Computed values

According to r2SCAN meta-GGA, Pd3P2S8 (space group P-3m1) has a net spin moment of 0.0 Bohr magnetons per atom.
At the r2SCAN meta-GGA level, In₈PtLu₂ (space group P4/mmm, no. 123) (spin-paired calculation) shows a theoretical density of 9.53 g/cm^3, a cohesive energy of 3.51 eV/atom and a N(EF) of 0.34 per eV per atom.
At the r2SCAN meta-GGA level, Co₃WYB₄ (space group P2₁/m, no. 11) shows a theoretical density of 8.80 g/cm^3, an energy relative to the most stable decomposition products of 159 meV atom⁻¹, a cohesive energy of 5.99 eV/atom and a N(EF) of 0.45 per eV per atom.
At the r2SCAN+rVV10 level, CsRbSn2O3 (space group R-3m) shows an average volume per atom of 24 Å3/atom.
According to HSE06 hybrid DFT, Cr₅Ba₆SiO₁₆ (space group R3, no. 146) has a largest atomic magnetic moment of 2.43 μ_B and a magnetization of 0.00 T.
At the r2SCAN meta-GGA level, Mg2CoH5 (space group P4/nmm) shows a theoretical density of 2.93 g/cm^3, an energy relative to the most stable decomposition products of -59 meV atom⁻¹ and a cohesive energy of 2.78 eV/atom. When it is measured, the density is 2.882 g/cm³.
At the r2SCAN meta-GGA level, TaHfSrTlO₆ (space group R3, no. 146) shows an E_f of -3.0 eV/atom.
According to r2SCAN meta-GGA, Rh₄Co₂Sr₃Si₆ (space group I-4m2, no. 119) has a net spin moment of 0.0 Bohr magnetons per atom.
At the GGA-PBEsol level, Os₂RuO₆ (space group P4₂/mnm, no. 136) shows a theoretical density of 10.19 g/cm^3 and a N(EF) of 0.46 per eV per atom.
According to GGA-PBE, TaBO₄ (space group I4₁/amd, no. 141) has a theoretical density of 7.81 g/cm^3 and a cohesive energy of 7.15 eV/atom. Experimentally, it has a density of 7.86 g/cm³ (behierite).
According to r2SCAN+rVV10, V₂LuK₃O₈ (space group P-3m1, no. 164) has an E_f of -2.8 eV/atom.
At the HSE06 hybrid DFT level, BeMgF₄ (space group Cmcm, no. 63) shows a calculated band-gap energy of 9.6 eV.
According to HSE06 hybrid DFT, Pt2InSbS2 (space group P21) has a calculated smallest direct band-gap energy Eg,dir of 0.59 eV.
According to r2SCAN+rVV10, BiCs₃Cl₆ (space group P4₂/m, no. 84) has an E_f of -2.0 eV/atom.
According to rev-vdW-DF2, AgDyS₂ (space group R-3m, no. 166) (remark: 4f levels left out) has a calculated band-gap energy of 2.0 eV.
According to GGA-PBE, MgK₂H₄ (space group I4/mmm, no. 139) has a net spin moment of 0.0 Bohr magnetons per atom.